Compound & Symmetry & Case & Functional & Remark & Result \\
\hline
H_i in a-In-Si-Zn-O (In:Si:Zn = 3:1:2) & - & - & HSE06 (relaxed in HSE06) & a learned potential made the glass; probably too shallow; leaves out levels buried in the valence band & σ$_{sites}$ of the occupied KS H level, charge -1 0.31 eV \\
inward diffusion of N at the Si-terminated NiSi2(111) surface & - & the most weakly bound atom of an adsorbed layer of 5.9 N atoms/nm² (3 per cell), with the others left on the surface, from its most stable site up to 2.58 Å deep to that 2.58 to 5.16 Å deep & BEEF-vdW + harmonic transition-state theory on rescaled rev-vdW-DF2 geometries and vibrations & not checked against measurements; the layer reconstructs the surface, and other reconstructions may be lower; a whole plane shifted sideways, so it may depend on the slab's size & log10 of the rate coefficient in 1/s at 200 °C -4.1; log10 of the rate coefficient in 1/s at 300 °C -1.1; log10 of the rate coefficient in 1/s at 400 °C 1.0 \\
α-cristobalite SiO2(101) with 4.9 single silanols per nm² & - & band of the Hf-O stretch of O bonded to Hf and Zn (mixed with the motion of the slab's own bonds; one mode per cell) at the reacting site after the step Zn-O-H* + Hf(NMe2)4 → Zn-O-Hf(NMe2)3* + HNMe2 (earlier: ZnMe2 binds at O-H and loses Me as CH4, then H2O replaces the grafted group's Me with OH, releasing CH4), 1.6 nm² cell & PBEsol & not checked against measurements; the product may have lower forms; less sure, as it couples to atoms that were held; rough, from few k-points & I$_{IR}$ per cell (in-plane, x + y) 330 km/mol \\
tetragonal (P42/nmc) ZrO$_2$ with Se on 3.12% of the anion sites & - & fully relaxed Zr$_{32}$O$_{62}$Se$_2$ supercell & r2SCAN+rVV10 & not checked against measurements; the tetragonal cell is distorted, and is tetragonal only on average; the cell is held, and may deform if free & average ion-clamped dielectric constant ε$_∞$ 5.29 \\
W & No. 229 & ordered alloy formed by replacing 1 out of every 16 W atoms with Ge, uncharged W$_{15}$Ge ordered cell, symmetry Pm-3m, pulled along [100] under uniaxial stress & r²SCAN & - & interatomic distance for the most elongated W–W neighbor pair under 12.5% tensile strain 3.598 Å; interatomic distance for the most elongated W–W neighbor pair under 15% tensile strain 3.668 Å; interatomic distance for the most elongated W–W neighbor pair under 16.2% tensile strain 3.704 Å; interatomic distance for the most elongated W–W neighbor pair under 17.5% tensile strain 3.731 Å \\
palladium silicide Pd$_2$Si & No. 189 & Os$_{Si}$ defect, lowest-energy inequivalent site, rich limits bounded by the elemental phases or spontaneous vacancy formation, competing compounds not considered & r²SCAN & not checked against measurements & defect formation energy of dissolved Os, Pd-rich chemical potentials, bulk Os reference 2.09 eV; defect formation energy of dissolved Os, Si-rich chemical potentials, bulk Os reference 4.17 eV \\
molybdenum silicide MoSi$_2$ & No. 139 & isolated 1.19 nm thick (101) slab, 12 atomic layers, Si termination top and bottom, bulk-truncated d$_{12}$(Si–Mo) = 0.99 Å, ordered O adatoms (7.4 nm⁻²) on the top face only & PBEsol on rescaled r2SCAN geometries & - & electronic density of states D(E$_F$) per atom of the conducting material 0.662 states/(eV atom) \\
GaN(10-10), with one NH2 on each top Ga and one H on each top N & - & band of the scissor of NH2 bonded to Ga (2 modes per cell) at the reacting site before the step N-H* + SiMe3(NMe2) → N-SiMe3* + HNMe2, 1.0 nm² cell & PBEsol & - & intensity-weighted mean harmonic frequency 1499 cm^-1 \\
gas-phase dissociation AsH(NEtMe)2⁺ → As(NEtMe)2⁺ + H & - & - & ωB97M-V//ωB97X-D3(BJ) & not checked against measurements & D(0 K) 1.32 eV \\
a shorted capacitor of polar (Pca21) ZrO2 (001) between Mo(110) electrodes & - & 8 cation planes thick, bcc Mo strained to fit the film, abrupt single-domain model, polarization counted from cubic fluorite, with 1/2 O removed for each outermost cation at its top interface, polarized away from the top interface & TASK on r2SCAN+rVV10 geometries & not checked against measurements & shift in the top-electrode electron injection barrier, referenced to the stoichiometric interface -0.09 eV \\
amorphous In-Zn oxide (In:Zn = 1:5) & - & In atom (bonded to 5 O at 2.10 to 2.21 Å), defect-free, quenched sample 4 & HSE06 on r2SCAN geometries & such values missed their lab check, which had only other elements; a learned potential made the glass & ¹¹⁵In quadrupolar coupling constant C_Q 279 MHz \\
β-N$_4$Si$_3$ & No. 176 & C$_{N}$–B$_{Si}$ center, 3-coordinate N site, mean N–Si bond length 1.73 Å, spin-only moments 0 μB (charge 0) and 1 μB (charge -1) & HSE06 + one-dimensional multiphonon theory & from an extrapolated curve; depends on where the coupling is taken; such values missed their lab check badly, and real capture can be far faster & direct MPE electron capture cross section at 300 K (initial charge 0) 1.5e-14 cm²; direct MPE electron capture cross section at 150 K (initial charge 0) 1.9e-14 cm²; direct MPE electron capture cross section at 450 K (initial charge 0) 1.4e-14 cm²; electron trapping coefficient at 300 K via direct multiphonon emission, trap charge state 0 prior to capture 2.1e-07 cm³/s; E$_a$ of the electron capture cross section around 300 K, defect initially in charge state 0 -0.01 eV \\